Calculated properties

Formula; Case; Functional; Effective coordination number of O; Average bond length of O [angstrom]
monoclinic (P21/c) HfO2 with Ba on 3.12% of the cation sites and W on 3.12% of the cation sites; stress-free, one quasi-random Hf30BaWO64 cell; r²SCAN+rVV10; 3.3; 2.122
Y/V co-doped tetragonal ZrO₂ (P42/nmc) with 6.25% Y and 6.25% V on the cation sites; zero external stress, random alloy modelled by one Zr₂₈Y₂V₂O₆₄ SQS; r²SCAN+rVV10; 3.0; 2.100
Ti-doped orthorhombic Pbcn Hf₀.₅Zr₀.₅O₂ with 12.5% of cation sites doped; in-plane lattice fixed to the polar phase's (001) plane at -2% biaxial strain, most stable orientation of this phase, one Hf₁₄Zr₁₄Ti₄O₆₄ special quasirandom structure; r²SCAN+rVV10; 2.8; 2.062
(Al, Ta):HfO₂, antipolar orthorhombic Pbca, Al/(all cations) = 6.25%, Ta/(all cations) = 6.25%; in-plane lattice fixed to the polar phase's (001) plane at -2% biaxial strain, most stable orientation of this phase, one Hf₂₈Al₂Ta₂O₆₄ special quasirandom structure; r²SCAN+rVV10; 3.4; 2.112
polar orthorhombic (Pca21) HfO2 with Ca on 3.12% of the cation sites and Mo on 3.12% of the cation sites; stress-free, one quasi-random Hf30CaMoO64 cell; r²SCAN+rVV10; 3.3; 2.121
Ge-doped tetragonal Hf₀.₇₅Zr₀.₂₅O₂ (P42/nmc) with 6.25% of the cation sites substituted; zero external stress, random alloy modelled by one Hf₂₃Zr₇Ge₂O₆₄ SQS; r²SCAN+rVV10; 3.0; 2.094
tetragonal (P42/nmc) Hf0.75Zr0.25O2 with Ti on 6.25% of the cation sites; stress-free, one quasi-random Hf23Zr7Ti2O64 cell; r²SCAN+rVV10; 3.1; 2.112
non-polar orthorhombic (Pbcn) Hf0.75Zr0.25O2 with Ga on 6.25% of the cation sites and compensating vacancies on 1.56% of the O sites; stress-free, one quasi-random Hf23Zr7Ga2O63 cell; r²SCAN+rVV10; 2.9; 2.073